DFT results

SrIrSi in P213, As substituting for Si, 1 in 8
functional: LDA
remark: doubtful: it includes the strain energy of another functional's geometry
substitution energy E_sub: -0.3 eV

delafossite AgAlO₂ in R3̄m, silver-site ruthenium, 1 in 7
functional: GGA-PBEsol
remark: doubtful: differences from other cells or methods may come from unequal k-meshes, smearings or other settings
maximum local spin moment: 1.659 μB